ZnAl2SnO6 in P-3m1, +0.8% biaxial strain in the (0001) plane; rev-vdW-DF2 (remark: without LO-TO splitting); ω_max(Γ): 851 1/cm
TaW3Ni2 in Fmm2; SevenNet-l3i5 (machine-learned potential); enthalpy of formation: -0.16 eV per atom
Ti-Rh-Ni compound Ti2RhNi in P4/mmm; RPA@r2SCAN (remark: doubtful: it includes the strain energy of another functional's geometry); enthalpy of formation: -0.53 eV per atom
Ti-Ag compound TiAg3 in P6_3/mmc; PBEsol+SOC; net spin moment: 0.28 μB per atom
zinc-blende GaSb in F-43m, +1.5% biaxial strain in the (110) plane; PET-OMat-S+D3(BJ) (machine-learned potential); average lattice thermal conductivity at 300 K: 24.68 W/m-K; directionally averaged lattice thermal conductivity at 300 K without isotope scattering: 25.30 W/m-K [lab value: unstrained GaSb (zincblende, F-43m): thermal conductivity 33 W/(m K) (298 K)]
Ca4SSe3 in Cmmm, -3.6% biaxial (001) strain at constant perpendicular cell length; r2SCAN+D4; mean high-frequency relative permittivity: 5.146; direction-averaged n(0): 2.268
Mg-Sc-Pd compound MgSc2Pd3 in P4/mmm; TPSS (remark: doubtful); density of states within about 0.2 eV of the Fermi energy: 0.492 states/eV per atom
GeSbO2I in I4mm; GGA-PBEsol; softest optical mode frequency at q = 0 (negative if unstable): -52.29 1/cm; mean high-frequency relative permittivity: 9.252; direction-averaged n(0): 3.042